DFT results

| Crystal | Symmetry | System | Method | Remark | Result |
|---|---|---|---|---|---|
| orthorhombic TiSi | Pnma | Mn diffusion by exchange with a vacancy, substituting for Ti, with an Ti vacancy partner, cell setting b < c < a, rich conditions bounded by the elemental phases or by spontaneous vacancy formation, other compounds neglected | RPBE on r2SCAN geometries | the same calculation in r2SCAN missed its lab check; diffusion in real samples may be far faster | Ea for diffusion, equilibrium cv, Ti-rich 5.83 eV; Ea for diffusion, equilibrium cv, Si-rich 4.35 eV |
| reaction [Hg(NH2OH)(H2O)5]²⁺ + NH2OH ⇌ [Hg(NH2OH)2(H2O)3]²⁺ + 2 H2O in aqueous solution | - | ligand, in any protonation state: hydroxylamine | ωB97M-V/SMD//B3LYP-D4 with no outer waters | this method missed its lab check; the method's mean absolute error on like measurements is 9.3 log units | common logarithm of the equilibrium binding constant at 25 °C 7.5; standard-state reaction Gibbs free energy (25 °C) -42.8 kJ/mol |
| amorphous In-Ga oxide (In:Ga = 2:1) | - | O atom (neighbours Ga at 2.00 Å (which has 5 O), In at 2.08 Å (6 O), Ga at 2.14 Å (6 O), In at 2.19 Å (6 O)), defect-free, quenched sample 2, 1 eV broadening, energy scale calibrated to ZnO's measured peak | r2SCAN with half a core hole | such values missed their lab check; a learned potential made the glass | oxygen K-edge XAS onset (0.25 Mb cross-section threshold) 532.03 eV; centroid energy of the O K-edge absorption spectrum between 528 and 548 eV 538.51 eV; location of the 1st of 2 maxima in the O K-edge absorption cross-section 535.0 eV; position of the 2nd of 2 oxygen K-edge absorption peaks 540.1 eV |
| product complex of the gas-phase abstraction Mo(PhMe)2 + OH → Mo(cyclo[C(CH2)CHCHCHCHCH])(PhMe) + H2O | - | total electron spin 1/2 | PBE0-D3(BJ)//ωB97X-D3(BJ) | not checked against measurements | enthalpy minus the summed enthalpies of the isolated reactants, all at 298 K -155.5 kJ/mol |
| β-Ga2O3 (010) surface without adsorbates | - | C atom (bonded to H, 2 C and Hf) of intact adsorbed HfCp(NMe2)3, θ = 0.73 nm⁻² | r2SCAN on r2SCAN+rVV10 geometries | the surface is metastable, as it has a lower form; partly dissociated, with a bond stretched by over 18%; a bond of the surface opens | ground-state q_Bader(C) -0.43 e; Bader charge of C with the core hole (hole charge included) -1.32 e; change in adsorbate Bader electron population from the ground state to the core-hole state (overestimates electron transfer) 0.23 |
| atomic I adsorbed on Al-terminated Al3Ta(110) precovered with 6.5 I per nm² | - | 1.4 nm² cell | rev-vdW-DF2 | the layer rearranges into a higher form than its reference, and a lower one may exist; an adsorbed state may be short-lived; the layer has a lower arrangement that the search missed | minimum adsorbate–surface I–Al distance 2.77 Å; minimum adsorbate–surface I–Ta distance 3.15 Å |
| GaN(10-10) (one NH2 per top Ga, one H per top N) after HCl adsorption of 6.1 nm⁻² | - | simulation cell with a 0.99 nm² cross-section parallel to the surface | r2SCAN+rVV10 | from a provisional projection | mean ICOHP in the starting surface of the gallium–nitrogen back bonds that remain intact, surface Ga subsequently bonded to 1 added Cl -5.46 eV; average Ga-N back-bond ICOHP after surface modification (unbroken bonds, surface Ga with 1 added Cl) -5.55 eV |
| amorphous SiO2 with a free OH surface concentration of 1.4 × 10¹⁴ cm⁻² | - | one impact of a neutral 50 eV Ar atom, incident along the normal, aimed at a point 0.1 Å from the highest Si atom, on a line that passes 1.28 Å from O at the top and 1.96 Å from H 0.1 Å above the top, slab at 0 K | RPBE on r2SCAN geometries | not checked against measurements; the slab is thin for this impact; one trajectory, not a mean; a learned potential made the glass | E(relaxed slab) + E(departed species at rest) − E(initial slab) − E(free projectile) 5.06 eV |
| Al2MgO4 spinel | Fd-3m | Sn incorporated on the Mg sublattice (SnMg) | DD-RSH-CAM | - | 300 K emission peak width (FWHM) for capture of a VBM hole by the +1 charge state 0.87 eV |
| (-111) face of monoclinic-phase HfO2 hydroxylated to 2.3 terminal and 2.3 bridging OH nm⁻² with 2.3 coadsorbed H2O nm⁻² | - | surface Hf atom (bonded to 6 O; 2.3 Å below the adsorbate-free surface's top heavy atom) beside intact adsorbed hexafluoroacetylacetone (enol), θ = 0.76 nm⁻² | r2SCAN ΔSCF on r2SCAN+rVV10 geometries | its lab check passed, but had no case like this; its calibration, in a metal, may not carry over; at best metastable, as a reacted form is lower; a bond of the surface opens; less sure for a transition metal in a compound | EB(Hf 4f7/2) (adsorbate-free surface E_vac = 0, calibrated to one experimental line) 20.93 eV |
| a-GeSe2 | - | reaction Se-Se + HBr → Se-Br + H-Se of one molecule with one Se-Se bond, at one 2.36 Å bond picked as typical, with the attacked Se bonded to 1 Ge and 1 Se, and the leaving Se to 1 Se and 1 Ge at an angle of 101° to the bond | PBE0-D3(BJ) on r2SCAN+rVV10 geometries | not checked against measurements; a learned potential made the glass | initial-state energy (molecule next to the bond) referenced to the free gas and the bare glass -0.29 eV |
| shorted metal/Al0.67Sc0.33N/metal structure ((0001)-oriented wurtzite film, Ru(0001) electrodes) | - | 8 cation planes thick, ordered alloy with zigzag chains of the rarer cation, hcp Ru strained to fit the film, abrupt single-domain model, polarized from bottom to top, with one N moved from the film's outermost layer into the electrode at the bottom interface, one per 83 Å², neutral cell, planes counted from the interface that the polarization points away from | r2SCAN+rVV10 | not checked against measurements | PDOS of cation plane 1 at the Fermi level 0.038 per eV per cation; PDOS of cation plane 2 at the Fermi level 0.0043 per eV per cation; PDOS of cation plane 3 at the Fermi level 0.00049 per eV per cation; PDOS of cation plane 4 at the Fermi level 0.00011 per eV per cation; PDOS of cation plane 5 at the Fermi level 0.00037 per eV per cation; PDOS of cation plane 6 at the Fermi level 0.0014 per eV per cation |